Simulation summary

When Br on C's site in 3C-SiC (space group F-43m) (charge +3, no free-carrier scattering) is calculated with PBEsol (partly with r²SCAN force constants) + T-matrix and Boltzmann transport (remark: the same calculation in r2SCAN missed its lab check on dopants that give free carriers; the defect's scattering is probably a little low; may not be converged in the phonon mesh; rough, as it's largely extrapolated to long waves; from a small supercell, whose images affect the defect strongly), the lattice thermal conductivity at 300 K (1e21 defects/cm³) is 69.2 W/(m K). We ran r²SCAN-D4/SMD//B3LYP-D4 on the HF-promoted aqueous hydrolysis of the Si-Si bond of Si(OH)3-SiH3 (Si cluster model) (explicit solvation by 3 further H2O, 1 mol dm⁻³ etchant, by an associative mechanism) (remark: this method missed its lab check; the change with temperature is unreliable) and found that its log10 of the Eyring rate per bond in s⁻¹ (80 °C, 1 mol/L of etchant) is -3.2.